First-principles data

r2SCAN+rVV10 run on ScIn2Te4 in R-3m finished: magnetic moment = 0.00 μB per atom